Simulation summary

1. TiTaW6 (Pmmm): r²SCAN volume 16 Å³ per atom
2. arsenic triselenide (C2/m): PBE+D3(BJ) lowest optical phonon at the zone centre (negative if imaginary) 52.99 cm⁻¹
3. TiTaCo₃Al₃ (Pmm2), at 3 GPa: EAM (force field) (remark: doubtful: it relaxed to a cell whose proportions differ from the given one's by over 8%) volume 14 Å³ per atom
4. Pb₃Ti₂SnO₉ (P4mm), -1.5% biaxial strain in the (001) plane: HSE (remark: doubtful: it includes the strain energy of another functional's geometry) energy relative to the unstrained cell -2.555 meV/atom
5. Hf₃WSi₈ (Amm2): PET-OMat-S (machine-learned potential) shear modulus (Hill average) 68.74 GPa, Young's modulus (Hill average) 175.7 GPa, Poisson's ratio (Hill average) 0.278, longitudinal speed of sound in a polycrystal 5.208 km/s, transverse speed of sound in a polycrystal 2.888 km/s, elastic Debye temperature 381.3 K
6. NiCuAl (I4mm), -2% biaxial strain in the (100) plane: GGA-PBEsol (remark: doubtful) mean in-plane stress, positive in tension -0.282 GPa
7. Sc3Nb3Bi2 (Amm2), at 2 GPa: rSCAN density of states within about 0.2 eV of the Fermi level 0.792 states/eV per atom
8. tetragonal SrTiO3 (I4/mcm), -0.75% biaxial strain in the (001) plane: GGA-PBEsol strain normal to the (001) plane 0.541 %
9. NbMnCoTl (F4̄3m): SevenNet-l3i5 (machine-learned potential) (remark: not the ground state) lowest optical phonon at the zone centre (negative if imaginary) 58.93 cm⁻¹
10. wurtzite zinc telluride (P6₃mc), +0.5% biaxial strain in the (0001) plane: GGA-PBE energy relative to the unstrained cell 0.361 meV/atom, mean in-plane stress, positive in tension 0.467 GPa
11. Sn₂GePb (P3m1): DFT-LDA (remark: doubtful: it includes the strain energy of another functional's geometry) energy of formation 0.2 eV per atom
12. Ta₂NbMoCo₈ (P3m1), +1.6% biaxial strain in the (0001) plane: GGA-PBE (remark: doubtful) net moment 0.5 μB per atom